DFT results

With PBEsol on HSE06 geometries, we obtain for Ti on Hf's site next to interstitial H in HfZrO4 [Pc] (polar orthorhombic phase, Hf and Zr in alternate (001) planes, charge -2, spin 1/2, about C1 symmetry, nucleus: Zr with 7 O at 2.05 to 2.25 Å, 3.42 Å from the atom with the most spin) (remark: hardly checked against measurements for such a metal; the isotropic part is numerically unsure by about 3 MHz; the isotropic part lacks core polarization) an isotropic hyperfine parameter a for zirconium-91 of -4.16 MHz.

Calculations on the (Ge_{Zr} + Nb_{Zr}) complex in m-zirconia (charge -2, spin 1/2, about C1 symmetry, nucleus: Zr with 7 O at 2.05 to 2.28 Å, 3.42 Å from the atom with the most spin) with PBEsol on HSE06 geometries (remark: hardly checked against measurements for such a metal; the isotropic part is numerically unsure by about 3 MHz; the isotropic part lacks core polarization) yield an isotropic hyperfine parameter a for zirconium-91 of -13.7 MHz.